Simulation summary

We ran rev-vdW-DF2 on the band of the bend of CH bonded to two C and Ru (mixed with the rock of CH2 bonded to two C; the 4th highest in wavenumber of 5 such; 8 modes per cell) at the reacting site after the step Ru(EtCp)2 → C14H17Ru* + H* (Ru(EtCp)2 dissociates at a C-H bond of an ethyl's CH3) on bare Ir(111) surface (1.0 nm² cell) (remark: such values missed their lab check in r2SCAN+rVV10; the product may have lower forms) and found that its ω_harm (intensity-weighted mean) is 871 cm^-1.
We ran DFT-PBEsol on the band of the Si-O stretch of OH bonded to Si (mixed with the motion of the slab's own bonds; the lower in wavenumber of 2 such; one mode per cell) at the reacting site after the step O-H* + O-HfI3* → (O)2HfI2* + HI (earlier: HfI4 binds at O-H and loses I as HI) on a-SiO2 surface at a coverage of 4.1 OH/nm² (1.5 nm² cell) (remark: such values missed their lab check in r2SCAN+rVV10; one small patch, and a learned potential made the glass; the product may have lower forms) and found that its harmonic vibrational wavenumber ν̃ is 930 cm^-1.
When the band of the symmetric Zn-O stretch of O bonded to Al and three Zn (mixed with the motion of the slab's own bonds; one mode per cell) at the reacting site before the step AlMe2* → AlMe* + Me* (earlier: AlMe3 monomer dissociates at its bond to Me) on clean amorphous InGaZnO4 surface (1.2 nm² cell) is calculated with r²SCAN+rVV10 (remark: such values missed their lab check in r2SCAN+rVV10; one small patch, and a learned potential made the glass; less sure, as it couples to atoms that were held), the harmonic vibrational wavenumber ν̃ is 515 cm^-1.
When the band of the antisymmetric Si-C stretch of CH3 bonded to Si (mixed with the rock of CH3 bonded to Si; the lower in wavenumber of 2 such; one mode per cell) at the reacting site after the step SiMe3(NMe2) → SiMe3* + NMe2* on bare GaN(10-10) surface (1.0 nm² cell) is calculated with rev-vdW-DF2 (remark: the product may have lower forms), the harmonic vibrational wavenumber ν̃ is 624 cm^-1.
When the band of the umbrella of CH3 bonded to C (mixed with the C-C stretch of CH2 bonded to C and Ru; scissor of CH2 bonded to C and Ru; the lower in wavenumber of 2 such; one mode per cell) at the reacting site after the step Ru(dmbd)(CO)3 → Ru(dmbd)(CO)2* + CO* (dmbd = 2,3-dimethylbutadiene) on bare Mo(110) surface (1.1 nm² cell) is calculated with rev-vdW-DF2 (remark: such values missed their lab check in r2SCAN+rVV10; the product may have lower forms), the harmonic vibrational wavenumber ν̃ is 1321 cm^-1.
When the band of the bend of OH bonded to two Sr (mixed with the Ti-O stretch of OH bonded to two Sr and Ti; skeletal bend at OH bonded to two Sr and Ti; 5 modes per cell) on hydroxylated tetragonal SrTiO3(001), SrO-ended, with 3.3 OH that bridge two Sr and 3.3 lattice OH per nm² (1.2 nm² cell) is calculated with r²SCAN+rVV10 (remark: such values missed their lab check in r2SCAN+rVV10; the real surface's full reconstruction is left out), the ω_harm (intensity-weighted mean) is 469 cm^-1 and the harmonic vibrational frequency upon H-to-D isotopic substitution is 358 cm^-1.
When the band of the Al-C stretch of CH3 bonded to Al (mixed with the skeletal bend at Al bonded to two C and two O; rock of CH3 bonded to Al; one mode per cell) at the reacting site after the step O-H* + AlMe3 → O-AlMe2* + CH4 on hydroxylated monoclinic HfO2(-111) slab carrying 2.3 bridging and 2.3 terminal OH groups per square nanometer (1.3 nm² cell) is calculated with r²SCAN+rVV10 (remark: such values missed their lab check in r2SCAN+rVV10; the product may have lower forms), the harmonic vibrational wavenumber ν̃ is 672 cm^-1 and the harmonic vibrational frequency upon H-to-D isotopic substitution is 626 cm^-1.
When a N-on-O substitution neighboring a Na-on-Mg substitution (NO–NaMg) in MgO (charge +4, Cs symmetry, local vibrational mode: the highest of 3) is calculated with RPBE at r²SCAN's lattice (remark: its lab check passed, but had no case like this), the ω_harm is 922 cm^-1.
When the band of the bend of NH bonded to two Si (mixed with the torsion of NH2 bonded to Si; the 3rd highest in wavenumber of 3 such; one mode per cell) at the reacting site before the step N-HfCl3* + NH3 → N-HfCl2(NH2)* + HCl (earlier: HfCl4 binds at N-H and loses Cl as HCl) on β-Si3N4(0001) covered with NH2 (6.0 nm⁻²) and NH (6.0 nm⁻²) (1.5 nm² cell) is calculated with rev-vdW-DF2 (remark: such values missed their lab check in r2SCAN+rVV10), the harmonic vibrational wavenumber ν̃ is 679 cm^-1.
We ran r²SCAN+rVV10 on the band of the bend of OH bonded to two Al (the 2nd highest in wavenumber of 4 such; 2 modes per cell) at the reacting site before the step Ru(chd)(CO)3 → Ru(chd)(CO)2* + CO (chd = 1,3-cyclohexadiene) on hydroxylated α-Al2O3(0001) surface with 15.3 bridging OH groups per nm² (1.4 nm² cell) (remark: such values missed their lab check in r2SCAN+rVV10) and found that its ω_harm (intensity-weighted mean) is 920 cm^-1 and its harmonic vibrational frequency upon H-to-D isotopic substitution is 693 cm^-1.
When the band of the symmetric C-H stretch of CH3 bonded to O (3 modes per cell) at the reacting site after the step Si-H* + Hf(OMe)4 → Si-Hf(OMe)3* + MeOH on Si(100)-(2×1), with one H on each dimer atom (1.2 nm² cell) is calculated with rev-vdW-DF2 (remark: the product may have lower forms), the ω_harm (intensity-weighted mean) is 2905 cm^-1.
We ran HSE06 at r²SCAN's lattice on B on Al's site next to Si on Al's site in wurtzite AlN in P63mc (charge -1, C1 symmetry, local vibrational mode: the 2nd highest of 4, mainly a stretch of N-B, in a phonon gap) (remark: its lab check passed, but had no case like this) and found that its ω_harm is 608 cm^-1.